## CaPt$_{5}$ intermetallic (P6/mmm)
AM05 results
density of states within about 0.2 eV of the Fermi level: 0.579 states/eV per atom